First-principles data

According to BLYP, the (100) surface of Ta2Ni3 (P4/nmm) (4.7 Å film) has an E_vac − EF of 3.45 eV. At the HSE level, a thin (10-10)-oriented layer of Ag1 Au5 (t_film ≈ 9 Å, surface ∥ parent {11-20}_hex, Cu replacing the outermost Au) shows an E_vac − EF of 4.25 eV. At the vdW-DF3-opt1 level, a C3 Sc2 W2(110) slab (C2/m) (film thickness 9.1 Å) shows an E_vac − EF of 3.14 eV. At the HSE level, a Pt1 Zn3(100) slab (Pmmn) (film thickness 6.5 Å) (remark: doubtful) shows an E_vac − EF of 4.64 eV. At the HSE level, an As2 Ti1 Zr1(11-20) slab (P63mc) (film thickness 7.4 Å) shows an E_vac − EF of 4.19 eV. At the LDA level, a thin (101)-oriented layer of Fe1 Rh1 Ta4 (≈8-Å-thick layer) shows an E_vac − EF of 4.13 eV. At the LDA level, a Ca1 Cu2 Ge2 Sc1(11-20) slab (P-3m1) (film thickness 6.3 Å) shows an E_vac − EF of 4.21 eV. At the TM level, the (001) surface of TiRuO4 (P21/c) (9.7 Å film) shows an E_vac − EF of 5.57 eV. According to r2SCAN+rVV10, the (10-11) surface of Sc4S (R-3m) (8.8 Å film) (remark: doubtful: the cells may differ in a second way, such as a distortion that only some of them made, so their differences needn't come from the stated change) has an E_vac − EF of 3.61 eV. According to r²SCAN, a thin (100)-oriented layer of Al3 Ti2 (t_film ≈ 8 Å, surface ∥ parent {110}_cubic, outermost Al → Si) has an E_vac − EF of 3.86 eV. At the r²SCAN level, a thin (110)-oriented layer of Ir1 Mn1 Ti4 (≈8 Å thick, Ir → Pt substitution at the outermost Ir sites) shows an E_vac − EF of 4.31 eV. At the GGA-PBEsol level, the (110) surface of Hf2TaRu (P4/mmm) (6.8 Å film) shows an E_vac − EF of 4.32 eV.